| Crystal | Theory | Remark | Result |
|---|---|---|---|
| amorphous Al0.8Ca0.2O1.02N0.25 on monolayer MoS2 | r2SCAN with hybrid band edges | a learned potential made the glass; this method failed its lab check | valence band discontinuity (barrier for holes) 0.805 eV |
| Ni3Sn4 on BAs(001) | r2SCAN with HSE06 band edges | this method failed its lab check | barrier height Φ_Bp 0.28 eV |
| amorphous Ba0.7Sc0.3O1.15 on GaN | r2SCAN with hybrid band edges | a learned potential made the glass; this method missed its lab check | valence band discontinuity (barrier for holes) 0.187 eV |
| NiMnSb(100) (F-43m) deposited on SrPo(100) (Fm-3m) | r2SCAN+rVV10 with HSE06 band edges | this method failed a lab check: a barrier's change between two metals on one substrate | barrier height Φ_Bp 0.67 eV |
| amorphous Be0.5Si0.5O1.09N0.27/single-layer MoS2 interface | r2SCAN with hybrid band edges | a learned potential made the glass; this method failed its lab check | valence band discontinuity (barrier for holes) 2.253 eV |
| Bi4Se3(0001) (R-3m) deposited on GeTe(11-20) (R3m) | r2SCAN+rVV10 with HSE06 band edges | this method failed a lab check: a barrier's change between two metals on one substrate | barrier height Φ_Bp 0.14 eV |
| Pm-3m LaZn(110) on R3m GeTe(11-20) | r2SCAN+rVV10 with HSE06 band edges | this method failed a lab check: a barrier's change between two metals on one substrate | barrier height Φ_Bp 0.26 eV |
| I4/mcm Zr2Ni(110) on Pnma SnS(100) | r2SCAN+rVV10 with HSE06 band edges | this method failed a lab check: a barrier's change between two metals on one substrate | barrier height Φ_Bp 0.32 eV |
| VIr3(110) (Pm-3m) deposited on GeTe(11-20) (R3m) | r2SCAN+rVV10 with HSE06 band edges | this method failed a lab check: a barrier's change between two metals on one substrate | barrier height Φ_Bp -0.16 eV |
| amorphous Al0.6Sc0.4O1.29N0.14/GaN interface | r2SCAN with hybrid band edges | a learned potential made the glass; this method missed its lab check | valence band discontinuity (barrier for holes) 0.48 eV |
| amorphous Sc0.7Mg0.3O0.82N0.35/single-layer WS2 interface | r2SCAN with hybrid band edges | a learned potential made the glass; this method failed its lab check | valence band discontinuity (barrier for holes) -0.34 eV |
| amorphous Sc0.9Ca0.1O1.45 on GaN | r2SCAN with hybrid band edges | a learned potential made the glass; this method missed its lab check | valence band discontinuity (barrier for holes) 0.862 eV |